Computed values

HfZrNi2Sn2 (R3m); PET-OMat-S+D3(BJ) (machine-learned potential); atomic volume: 18.5 Å³/atom